Formula & Symmetry & Case & Method & Linear CTE at 300 K (MD, universal potential) [ppm/K] \\
\hline
FePtP$_{6}$ & C2/m & temperature: 1600 & PET-MAD, by classical dynamics at 300 K & 6.5 \\
Sc3SbTe3 & I4132 & temperature: 1200 & PET-MAD, by classical dynamics at 300 K & 14.0 \\
Ca$_{2}$YTh$_{3}$Sb$_{6}$ & C2/m & temperature: 1200 & PET-MAD, by classical dynamics at 300 K & 10.8 \\
Ni2RhSi6 & Immm & temperature: 1200 & PET-MAD, by classical dynamics at 300 K & 11.6 \\
Nb$_{5}$Ni$_{6}$Sn$_{6}$ & Cm & temperature: 1200 & PET-MAD, by classical dynamics at 300 K & 8.4 \\
TiTaC2 & I41/amd & temperature: 1600 & PET-MAD, by classical dynamics at 300 K & 9.9 \\
Hf$_{24}$In$_{7}$Ga$_{8}$B$_{24}$ & P321 & temperature: 1000 & PET-MAD, by classical dynamics at 300 K & 9.8 \\
Al$_{8}$CO$_{4}$N$_{4}$ & P1 & temperature: 1600 & PET-MAD, by classical dynamics at 300 K & 6.3 \\
Zr$_{3}$O$_{3}$N$_{2}$ & Cmcm & temperature: 1200 & PET-MAD, by classical dynamics at 300 K & 6.0 \\
ZrNiSb & Pnma & temperature: 1600 & PET-MAD, by classical dynamics at 300 K & 11.5 \\
GdZr$_{7}$O$_{15}$F & P1 & temperature: 1000 & PET-OMat, by classical dynamics at 300 K & 11.3 \\